tetragonal Cu₄KBr₅ [I-4, No. 82] by r2SCAN+rVV10 -> density 4.54 g/cm³, energy above competing phases 90 meV/atom, cohesive energy 3.08 eV/atom
Cs2Sr3I8 [R-3m] by r²SCAN -> formation energy -1.85 eV/atom
rhombohedral In₂Co₄NbTa [R-3m, No. 166] by r²SCAN -> net magnetic moment 0.50 μB/atom
antifluorite ReK₂Br₆ by r²SCAN -> density 4.33 g/cm³, energy above competing phases -75 meV/atom, cohesive energy 3.11 eV/atom; vs measured: density 4.4 g/cm³ (J1_1 type, X-ray density)
monoclinic AgTiP₂O₈ [C2/m, No. 12] by r2SCAN linear response -> Curie-Weiss temperature by linear response -34 K
orthorhombic PtLa₄SrSi₄ [Cmcm, No. 63] by r²SCAN -> net magnetic moment 0.00 μB/atom
trigonal FeMg₂AcH₈ [P-3m1, No. 164] by r²SCAN -> density 4.89 g/cm³, energy above competing phases 20 meV/atom, cohesive energy 2.93 eV/atom, states at Fermi level 0.16 per eV per atom
monoclinic WK₂Br₆ [P2₁/c, No. 14] by r2SCAN+U -> calculated band gap 1.48 eV
orthorhombic IrNi₃TmB₄ [Pmn2₁, No. 31] by PBE (remark: 4f moments left out) -> net magnetic moment 0.00 μB/atom
tetragonal AgCsH₂ [I-42d, No. 122] by G₀W₀@r2SCAN, before the exciton -> calculated band gap by G0W0, before the exciton 3.62 eV
trigonal NbAuI₆ [P-31c, No. 163] by r2SCAN+rVV10 -> net magnetic moment 0.00 μB/atom
monoclinic Sc₇Mn₂S₁₀ [C2/m, No. 12] by r²SCAN -> net magnetic moment 0.00 μB/atom